Computed values

CdTe (001)/Mg interface by r2SCAN with HSE06 band edges (remark: this method failed a lab check: a barrier's change between two contacts on one III–V crystal; this method failed a lab check: a barrier's change between two nitrides or other such compounds on Si or Ge) -> electron Schottky barrier -0.24 eV, hole Schottky barrier 1.49 eV; vs experiment: Mg on CdTe: Schottky barrier for electrons 0.4 eV (low-resistivity n-type)
AlN (0001)/NbAu2 interface by r2SCAN with HSE06 band edges (remark: this method failed its lab check) -> electron Schottky barrier 2.51 eV, hole Schottky barrier 3.10 eV
cubic LaRh2 (110)/cubic CdSe (110) by r2SCAN+rVV10 with HSE06 band edges (remark: this method failed a lab check: a barrier's change between two metals on one substrate) -> electron Schottky barrier -0.31 eV, hole Schottky barrier 1.70 eV
hexagonal PtSn (10-11)/tetragonal BaHCl (101) by r2SCAN+rVV10 with HSE06 band edges (remark: this method failed a lab check: a barrier's change between two metals on one substrate) -> electron Schottky barrier 1.88 eV, hole Schottky barrier 2.55 eV
6H-SiC (000-1)/ScRh3 interface by r2SCAN with HSE06 band edges (remark: this method failed its lab check) -> electron Schottky barrier 1.32 eV, hole Schottky barrier 1.59 eV
P6422 TaSi2(10-10) on C2/m In2Ge2O7(010) by r2SCAN+rVV10 with HSE06 band edges (remark: this method failed a lab check: a barrier's change between two metals on one substrate) -> electron Schottky barrier 0.02 eV, hole Schottky barrier 3.86 eV
c-BN (110)/Ni2Si interface by r2SCAN with HSE06 band edges (remark: this method failed its lab check) -> electron Schottky barrier 2.88 eV, hole Schottky barrier 2.90 eV
diamond (100)/TiNi interface by r2SCAN with HSE06 band edges (remark: this method failed its lab check) -> electron Schottky barrier 3.92 eV, hole Schottky barrier 1.38 eV
ML HfSe2 contacted by Ta (110) by r2SCAN+rVV10 with HSE06 band edges (remark: the sheet didn't stay whole; this method failed a lab check: a barrier's change between two contacts, against spectra) -> electron Schottky barrier 0.397 eV, hole Schottky barrier 0.739 eV
Si (111)/Ti5Si3 interface, with La segregation by r2SCAN with HSE06 band edges (remark: this method failed its lab check) -> electron Schottky barrier 0.42 eV, hole Schottky barrier 0.70 eV
Cu3Au (111) in contact with HfSiO4 (101) by r2SCAN+rVV10 with HSE06 band edges -> electron Schottky barrier 3.98 eV
cubic LaPd3 (100)/orthorhombic YF3 (010) by r2SCAN+rVV10 with HSE06 band edges (remark: this method failed a lab check: a barrier's change between two metals on one substrate) -> electron Schottky barrier 2.44 eV, hole Schottky barrier 7.87 eV
Pm-3m TmMg(110) on F-43m TmNiSb(110) by r2SCAN+rVV10 with HSE06 band edges (remark: this method failed a lab check: a barrier's change between two metals on one substrate; 4f levels left out) -> electron Schottky barrier 0.18 eV, hole Schottky barrier 0.20 eV
Pd(001) on YF3(111) (β-YF3 structure) by r2SCAN+rVV10 with HSE06 band edges -> electron Schottky barrier 4.74 eV
a-SnTiO4/GaN by r2SCAN with hybrid band edges (remark: a learned potential made the glass; this method failed a lab check: barrier for electrons) -> ΔE_c (SnTiO4 relative to GaN) 0.172 eV
tetragonal MoSi2 (001)/tetragonal Ca4P2O (001) by r2SCAN+rVV10 with HSE06 band edges (remark: this method failed a lab check: a barrier's change between two metals on one substrate) -> electron Schottky barrier 0.35 eV, hole Schottky barrier 1.68 eV